First-principles data

Calculations on W(CO)6 adsorbed on bare β-Si3N4(0001) (coverage 0.67 per nm², intact) with rev-vdW-DF2//r2SCAN+rVV10 (remark: not checked against measurements; the surface is metastable, as it has a lower form) yield a binding energy to the surface (negative if bound) of -4.83 eV. Calculations on SiH2I2 on Si-terminated TaSi2(10-12) with 6.5 I atoms per nm² preadsorbed (surface cell area 1.53 nm²) with r2SCAN+rVV10//rev-vdW-DF2 (remark: the same calculation in rev-vdW-DF2 missed its lab check on clean surfaces; the surface itself rearranges; an adsorbed state may be short-lived; it may split as it lands; the search may have missed a lower arrangement of the layer) yield a ΔE_ads (negative for stable adsorption) of -0.56 eV.